Calculated properties

compound & symmetry & case & method & remark & result \\
\hline
CCCH₂CHC(O)O(ads) → CCCH₂CC(O)O(ads) + H(ads) on the Ir(100) surface & - & - & r²SCAN+rVV10//rev-vdW-DF2 & the same calculation in rev-vdW-DF2 missed its lab check & activation energy from the adsorbed reactant 0.56 eV \\
amorphous ternary oxide containing indium and gallium in a mole ratio of 2 to 1 & - & In atom (bonded to 5 O and 1 H; to 6 O without the defect; 2.18 Å from the defect) at an O vacancy holding one H (charge +1; as H on metal; the missing O was bonded to 3 In and 1 Ga; nearest metals In at 2.2 Å, In at 2.2 Å, In at 2.2 Å, Ga at 2.3 Å and Ga at 4.0 Å) & LAK on r²SCAN geometries & such values missed their lab check, which had only other elements; a learned potential made the glass & ¹¹⁵In NMR quadrupolar coupling parameter C_Q -341 MHz \\
ordered Hf₀.₅Zr₀.₅O₂ & Pc & nearest-neighbor W_Hf–Hᵢ pair, total magnetic moment 2 μB for q = -1 and 1 μB for q = -2, metastable configuration at q = -2 & hybrid DFT (HSE06) & such barriers missed their lab check, and real ones can be far lower & E_b,n (classical, CC diagram, q = -1 before capture) 0.02 eV; electron capture barrier from Marcus theory (initial charge state -1) 0.02 eV \\
gaseous MgH(iPr) & - & name: hydrido(isopropyl)magnesium & binary-encounter-Bethe (BEB) theory on G0W0 levels//ωB97X-D3(BJ) & not checked against measurements & peak position of the electron-impact ionization cross section 63 eV \\
3C-SiC & F4̄3m & nearest-neighbor C_Si–O_C pair, 3C polytype, charge +1, spin 1/2, about C3v symmetry, nucleus: C with 4 Si at 1.88 to 1.89 Å, 5.13 Å from the atom with the most spin & r²SCAN on HSE06 geometries & - & net unpaired spin inside the atomic Voronoi polyhedron 0.002 electrons \\
WSi₂ & I4/mmm & F hopping between interstitial positions, 1 bar F₂ atmosphere, fastest transport direction, lying in the (001) plane, ideal dilute solution assumed, compound formation excluded & r²SCAN+rVV10 + harmonic transition-state theory on rescaled r²SCAN geometries and vibrations & not checked against measurements & log10 permeability in atoms/(m·s) at 100 °C -25.8; log10 permeability in atoms/(m·s) at 400 °C -6.3; log10 permeability in atoms/(m·s) at 800 °C 2.9 \\
PtSi & Pnma & brittle cleavage parallel to the (100) crystallographic plane, MnP prototype, lattice parameters b < a < c, cut across a 0.81 Å interplanar gap, each side ending in Si & DFT (r2SCAN) & in r2SCAN the structure is unstable, or nearly so, even before it's strained; another cut of this plane is weaker & tensile stress across the cleavage plane when rigidly opened by 1.05 Å 19.7 GPa; tensile stress across the cleavage plane when rigidly opened by 1.4 Å 11.9 GPa; tensile stress across the cleavage plane when rigidly opened by 1.9 Å 5.19 GPa; tensile stress across the cleavage plane when rigidly opened by 2.6 Å 1.66 GPa; tensile stress across the cleavage plane when rigidly opened by 3.6 Å 0.51 GPa \\
Si on Hf's site near the interface of HfO2/SiO2 on Si(001) & - & 4.5 Å into the amorphous HfO2 from interface 3, the second interface of SiO2 with HfO2, at a site bonded to 7 O & HISS & one site in one model; shallow levels aren't counted; includes a wider rearrangement of the stack & stable charge q for E_V ≤ E_F ≤ E_C of Si 0.00 e \\